NbW₃S₃Se₅ (P3m1, trigonal), at 1 GPa; r2SCAN+D3(BJ); lattice constant a 3.273 Å; lattice constant c 25.14 Å; density 8.083 g/cm³; mean distance to the nearest neighbour 2.491 Å; shortest distance from W to its first shell of neighbours 2.419 Å; longest distance from W to its first shell of neighbours 2.531 Å